DFT results

crystal & space group & method & average DOS within approximately ±0.4 eV of the Fermi level [states/eV per atom] \\
\hline
Pa$_3$As$_4$ & I$\bar{4}$3d, no. 220 & TM & 1.612 \\